| Crystal | Case | Theory | Remark | Isotropic ²⁹Si hyperfine coupling a [MHz] | Axial ²⁹Si hyperfine coupling b (A∥ = a + 2b) [MHz] |
|---|---|---|---|---|---|
| silicon | Tiᵢ, charge +1, spin 3/2, about Td symmetry, nucleus: Si with 4 Si at 2.35 to 2.36 Å, 5.95 Å from the atom with the most spin, mean of 12 alike | PBEsol on HSE06 geometries | the isotropic part lacks core polarization | -3.81 | -0.28 |